First-principles data

Fe4Ni5P4 (I4/m) by r²SCAN -> shear modulus 66 GPa, Young's modulus 164 GPa
GdAlTiO5 (No. 55) by r2SCAN+U (remark: the magnetic order is undecided) -> net moment 0.0 μB per atom
BaTmCuS3 (No. 63), elements: metals by r²SCAN (remark: another defect is cheaper) -> energy of the cheapest swap of two unlike atoms 3.05 eV
AgNb2Se4 (No. 166) by r2SCAN+rVV10 -> volume 21 Å³ per atom
LiBC (No. 194) by r²SCAN -> density 2.17 g/cm³, energy above competing phases -86 meV/atom, cohesive energy 5.57 eV/atom
Y3Pd8Si8 (No. 123), helium interstitial by r²SCAN (remark: in a cell of 19 atoms) -> binding energy of one added He atom -0.32 eV, volume that one added He atom takes up 1.4 Å³
La4Nb6O19 (No. 23) by r²SCAN -> energy of formation -3.2 eV per atom
CdF2·H2O (No. 5) by r2SCAN+rVV10 -> volume 10 Å³ per atom